* bare TiN(100), reaction Ru(EtCp)(NC4H4) → C11H12NRu* + H* (by C-H scission, on the surface's metal atoms; Ru(EtCp)(NC4H4) = (ethylcyclopentadienyl)(pyrrolyl)ruthenium) at a full inhibitor layer of butanethiol (bound by BuSH → C4H9S* + ½ H2; 5.6 per nm²), less one molecule per cell,, 1.78 nm² cell, gas at 10 Pa: transition-state theory on rev-vdW-DF2//r2SCAN+rVV10 (remark: not checked against measurements; from a constrained structure, not a true saddle; the final products' energy is unknown; the reference layer relaxed to a lower form; with estimated vibrations) log10(r_net / s⁻¹) per site at 150 °C, competing reactions neglected -49.2, log10(r_net / s⁻¹) per site at 250 °C, competing reactions neglected -40.0, log10(r_net / s⁻¹) per site at 350 °C, competing reactions neglected -33.7
* clean Mo(110), reaction MoO2Cl2 → MoO2Cl* + Cl* at a full inhibitor layer of pinacolborane (bound by HBpin → BC6H12O2* + ½ H2; 2.6 per nm²), less one molecule per cell,, 1.54 nm² cell, gas at 10 Pa: transition-state theory on r2SCAN+rVV10 (remark: not checked against measurements; the product can fall back, so it assumes a further step that takes 1 s; with estimated vibrations) log10(r_net / s⁻¹) per site at 250 °C, competing reactions neglected 0.0, log10(r_net / s⁻¹) per site at 400 °C, competing reactions neglected 0.0, log10(r_net / s⁻¹) per site at 550 °C, competing reactions neglected 0.0